Simulation summary

formula, space group, method, remark, result
Mg2PtAg, Cmmm, DFT (PBEsol), doubtful: it relaxed to a cell whose proportions differ from the given one's by over 8%, bulk modulus 102 GPa
BaCs2H4, #139, DD-r²SCANH, -, calculated smallest direct gap 4.953 eV